At the r²SCAN+rVV10 level, a neutral N interstitial defect in Nb-Pd compound Nb₈Pd [#139] (supercell size: 27 atoms, chemical potential limit: Pd-rich) shows a formation energy E_f of -2.28 eV.
At the PET-OMAD-S (machine-learned potential) level, a neutral Lu vacancy in Lu3Pd4 [R-3] (28-atom cell, Lu-rich) shows a formation energy E_f of 3.10 eV.
According to PET-OMat-S (machine-learned potential), a neutral C vacancy in Nb₂CP MAX phase (32-atom supercell, referenced to the pure elements) has a formation energy E_f of 1.04 eV.
At the GGA-PBEsol level, a neutral Al vacancy (site 1 of 3) in GaAl₇As₄Sb₄ [#146] (32-atom supercell, referenced to the pure elements) shows a formation energy E_f of 1.59 eV.
According to SevenNet-0 (machine-learned potential), a neutral Sn vacancy (site 3 of 3) in HfSn3O8 [Cm] (36-atom cell, from the pure elements) has a formation energy E_f of 10.09 eV.
According to GGA-PBEsol, a neutral Sn interstitial in Pb₄SnS₄Se [#12] (30-atom supercell, referenced to the pure elements) has a formation energy E_f of 2.51 eV.
At the PET-OMAD-S (machine-learned potential) level, a neutral Ag-on-Zn antisite (14-fold site) in Rh2AgZn3 [Cmmm] (24-atom cell, from the pure elements) shows a formation energy E_f of 1.31 eV.
According to MACE-MPA-0 (machine-learned potential), a neutral In vacancy in Ni-In-Bi compound Ni₈In₂Bi [#123] (44-atom supercell, referenced to the pure elements) has a formation energy E_f of 2.38 eV.
According to HSE, a neutral Al-on-Ga antisite (site 2 of 3) in Ga3AlP2As2 [Pm] (32-atom cell, from the pure elements) (remark: doubtful: it includes the strain energy of another functional's geometry) has a formation energy E_f of -0.36 eV.
According to GGA-PBEsol, a neutral Ti vacancy (site 3 of 3) in titanium tantalum carbide (Ti₅Ta₃C₄) [#160] (24-atom supercell, referenced to the pure elements) has a formation energy E_f of 4.82 eV.
According to vdW-DF, a neutral Te vacancy in Hf2ZrS4Te2 [P-3m1] (36-atom cell, from the pure elements) (remark: doubtful: it includes the strain energy of another functional's geometry) has a formation energy E_f of 2.50 eV.
At the r²SCAN level, a neutral Ga vacancy (4-fold site) in Ca-Pd-Ga-Sn compound Ca₂Pd₄Ga₃Sn [#115] (30-atom supercell, referenced to the pure elements) shows a formation energy E_f of 1.29 eV.
According to HSE, a neutral N interstitial in MnRhAsO [P4/nmm] (32-atom cell, from the pure elements) (remark: doubtful: it includes the strain energy of another functional's geometry) has a formation energy E_f of 3.88 eV.
At the PET-OMat-S (machine-learned potential) level, a neutral Mg vacancy in MgY₂GeO₆ [#148] (40-atom supercell, referenced to the pure elements) shows a formation energy E_f of 7.75 eV.
At the MACE-MPA-0 (machine-learned potential) level, a neutral O interstitial in Bi2InO4F [C2/m] (24-atom cell, from the pure elements) shows a formation energy E_f of 1.71 eV.
At the MACE-MPA-0 (machine-learned potential) level, neutral Zn on the Pd site (next to 4 Cu, 6 Pd and 4 Zn) in Pd-Cu-Zn compound Pd₃CuZn₂ [#123] (24-atom supercell, referenced to the pure elements) shows a formation energy E_f of 0.52 eV.
According to HSE, a neutral Ga vacancy in Ca-In-Ga compound CaIn₆Ga [#123] (32-atom supercell, referenced to the pure elements) (remark: doubtful: it includes the strain energy of another functional's geometry) has a formation energy E_f of 0.22 eV.
At the GGA-PBEsol level, a neutral Ti vacancy in cubic Rb₂TiF₆ [#225] (36-atom supercell, referenced to the pure elements) shows a formation energy E_f of 19.29 eV.
According to DFT-LDA, a neutral Sb vacancy (site 2 of 3) in In₇As₂Sb₅ [#12] (42-atom supercell, referenced to the pure elements) (remark: doubtful: it includes the strain energy of another functional's geometry) has a formation energy E_f of 0.45 eV.
According to r²SCAN, a neutral Cr-on-Pt antisite in CrPt2 [Fmmm] (36-atom cell, Cr-rich) has a formation energy E_f of -0.11 eV.
According to BLYP, a neutral Zn vacancy in Nb4AuZnC2 [P-6m2] (32-atom cell, from the pure elements) (remark: doubtful: it includes the strain energy of another functional's geometry) has a formation energy E_f of 1.81 eV.
According to HSE, a neutral O interstitial defect in Li-Tl compound Li₃Tl [#225] (supercell size: 32 atoms, chemical potential limit: Li-rich) (remark: doubtful: it includes the strain energy of another functional's geometry) has a formation energy E_f of -3.33 eV.
According to HSE, a neutral F vacancy in Cs2HfF4Cl2 [C2/m] (36-atom cell, from the pure elements) has a formation energy E_f of 6.59 eV.
At the GGA-PBEsol level, a neutral N interstitial in Zr6TiC7 [R-3m] (42-atom cell, from the pure elements) shows a formation energy E_f of 1.86 eV.